compound & symmetry & method & remark & result \\
\hline
BaZn$_2$GeAl & I4mm & SevenNet-0 (machine-learned potential) & doubtful: it relaxed to a cell whose proportions differ from the given one's by over 8% & cell volume per atom 22.7 A^3/atom \\
ZrNb$_2$Al & P4/mmm & hybrid DFT (HSE06) & - & calculated band gap E$_g$ 0.00 eV \\